Calculated properties

perovskite polymorph of CaTiO3, (001) film clamped to the lattice of SrVO3, space group P21/m, pseudocubic axes a ≤ b, single domain at 0 K and fixed strain by DFT (LDA) (remark: the same calculation in r2SCAN+rVV10 missed its lab check; functionals disagree over twofold along one direction; r2SCAN+rVV10 overestimates undoped CaTiO3's permittivity) -> lowest principal static permittivity 169, middle principal static permittivity 241, highest principal static permittivity 257
CH2OH* → CH2* + OH* on Mo(111) by rev-vdW-DF2 (remark: this method missed its lab check) -> activation barrier from the adsorbed reactant 0.38 eV